Computed values

single N-for-O substitution in amorphous-phase InGaZnO₄, O site, original bond lengths 1.91 Å (Ga) and 2.14, 2.26, 2.33 Å (In), Fermi energy at the CBM, relative to ½N₂ and ½O₂ by HSE06 (relaxed in HSE06) (remark: a learned potential made the glass; not checked against measurements, and a related check on crystals missed; one site in one model) → formation energy (charge +1) 6.32 eV, formation energy (charge 0) 4.93 eV, formation energy (charge -1) 3.98 eV